Computed values

Q: What does DD-r2SCAN give for a complex of vanadium at the Si position and a native C interstitial in 4H-silicon carbide (P63mc, hexagonal) (minimum-energy configuration at every charge state) (remark: not checked against measurements)?
A: The relaxation volume (charge 0) is 13.8 Å³, the slope of the formation energy with tensile biaxial strain in the (001) plane (charge 0) is -503 meV/%, the slope of the formation energy with tensile strain under uniaxial stress along [100] (charge 0, minimum over orientations) is -258 meV/% and the slope of the formation energy with tensile strain under uniaxial stress along [100] (charge 0, maximum over orientations) is -87 meV/%.

Task: estimate the r²SCAN result for N at a vacancy trap on the Ti sublattice of hexagonal Ti2AlC (P63/mmc, hexagonal) (N with 2 Al and 2 Ti neighbors, one Al having left its site to become an antisite on the Ti sublattice) (remark: rough, from a coarse k-mesh).
Answer: relaxation volume -4.1 Å³

Task: estimate the HSE06 result for the Pt_Ga defect in CuAu-I ordered In0.5Ga0.5As (P-4m2, tetragonal) (ordered alloy, ground-state structure in each charge state) (remark: not checked against measurements).
Answer: relaxation volume (charge 0) -3.3 Å³, slope of the formation energy with tensile biaxial strain in the (001) plane (charge 0) -82 meV/%, slope of the formation energy with tensile strain under uniaxial stress along [100] of the tetragonal cell (charge 0, minimum over orientations) -73 meV/% and slope of the formation energy with tensile strain under uniaxial stress along [100] of the tetragonal cell (charge 0, maximum over orientations) -7 meV/%

Task: estimate the HSE06 result for a C_O-Li_i pair in alpha-quartz silicon dioxide (P3221, trigonal) (minimum-energy configuration at every charge state) (remark: not checked against measurements).
Answer: relaxation volume (charge -1, Fermi level at the valence band top) 11.5 Å³, relaxation volume (charge -1, Fermi level at the conduction band bottom) -5.3 Å³, slope of the formation energy with tensile biaxial strain in the (001) plane (charge -1, Fermi level at the valence band top) -44 meV/%, slope of the formation energy with tensile strain under uniaxial stress along [100] (charge -1, Fermi level at the valence band top, minimum over orientations) -45 meV/% and slope of the formation energy with tensile strain under uniaxial stress along [100] (charge -1, Fermi level at the valence band top, maximum over orientations) 2 meV/%

Q: What does r²SCAN give for Cl at a vacancy trap on the B sublattice of hexagonal niobium diboride (P6/mmm, hexagonal) (Cl at a site neighboring 1 B) (remark: the real crystal is probably full of vacancies, unlike this ideal one; rough, from a coarse k-mesh)?
A: The relaxation volume is 16.7 Å³.

Task: estimate the RPBE result for a Re_Au-Va_Au pair in gold (most stable configuration on the diffusion path) (remark: the same calculation in PBEsol missed its lab check).
Answer: relaxation volume -10.3 Å³

Task: estimate the DD-r2SCAN result for a Mg_Ga-Sn_Ga pair in beta-gallia (C2/m, monoclinic) (minimum-energy configuration at every charge state) (remark: not checked against measurements).
Answer: relaxation volume (charge 0) 8.6 Å³, slope of the formation energy with tensile biaxial strain in the (001) plane (charge 0) -149 meV/% and slope of the formation energy with tensile strain under uniaxial stress along [100] (charge 0) -34 meV/%

Task: estimate the HSE06 result for a Cd_Ga-Mg_Ga pair in gallium(III) phosphide (minimum-energy configuration at every charge state) (remark: not checked against measurements).
Answer: relaxation volume (charge -1, Fermi level at the valence band top) 16.0 Å³, relaxation volume (charge -1, Fermi level at the conduction band bottom) 19.2 Å³, slope of the formation energy with tensile biaxial strain in the (001) plane (charge -1, Fermi level at the valence band top, minimum over orientations) -124 meV/%, slope of the formation energy with tensile biaxial strain in the (001) plane (charge -1, Fermi level at the valence band top, maximum over orientations) -52 meV/%, slope of the formation energy with tensile strain under uniaxial stress along [110] (charge -1, Fermi level at the valence band top, minimum over orientations) -70 meV/% and slope of the formation energy with tensile strain under uniaxial stress along [110] (charge -1, Fermi level at the valence band top, maximum over orientations) 19 meV/%

Q: What does DD-r2SCAN give for the Sc_Zn defect in zinc(II) oxide (minimum-energy configuration at every charge state) (remark: not checked against measurements)?
A: The relaxation volume (charge +1, Fermi level at the valence band top) is 6.1 Å³, the relaxation volume (charge +1, Fermi level at the conduction band bottom) is 8.5 Å³, the slope of the formation energy with tensile biaxial strain in the (001) plane (charge +1, Fermi level at the valence band top) is -97 meV/% and the slope of the formation energy with tensile strain under uniaxial stress along [100] (charge +1, Fermi level at the valence band top) is -26 meV/%.

Q: What does DD-r2SCAN give for a Va_S-Va_Zn pair in zincblende zinc(II) sulfide (minimum-energy configuration at every charge state) (remark: not checked against measurements)?
A: The relaxation volume (charge 0) is 3.9 Å³, the slope of the formation energy with tensile biaxial strain in the (001) plane (charge 0) is -16 meV/%, the slope of the formation energy with tensile strain under uniaxial stress along [110] (charge 0, minimum over orientations) is -16 meV/% and the slope of the formation energy with tensile strain under uniaxial stress along [110] (charge 0, maximum over orientations) is 0 meV/%.

Task: estimate the DD-r2SCAN result for a Fe_Ga-O_N pair in gallium(III) nitride (minimum-energy configuration at every charge state) (remark: not checked against measurements).
Answer: relaxation volume (charge 0) 2.7 Å³, slope of the formation energy with tensile biaxial strain in the (001) plane (charge 0) -71 meV/%, slope of the formation energy with tensile strain under uniaxial stress along [100] (charge 0, minimum over orientations) -26 meV/% and slope of the formation energy with tensile strain under uniaxial stress along [100] (charge 0, maximum over orientations) -23 meV/%

Task: estimate the DD-r2SCAN result for Ga on Sb's site next to Ga on Sb's site in zinc-blende GaSb (F-43m) (in its lowest form at each charge) (remark: not checked against measurements).
Answer: relaxation volume (charge -2, Fermi level at the valence band top) -18.0 Å³, relaxation volume (charge -2, Fermi level at the conduction band bottom) -64.5 Å³, slope of the formation energy with tensile biaxial strain in the (001) plane (charge -2, Fermi level at the valence band top, minimum over orientations) 33 meV/%, slope of the formation energy with tensile biaxial strain in the (001) plane (charge -2, Fermi level at the valence band top, maximum over orientations) 147 meV/%, slope of the formation energy with tensile strain under uniaxial stress along [110] (charge -2, Fermi level at the valence band top, minimum over orientations) 11 meV/% and slope of the formation energy with tensile strain under uniaxial stress along [110] (charge -2, Fermi level at the valence band top, maximum over orientations) 144 meV/%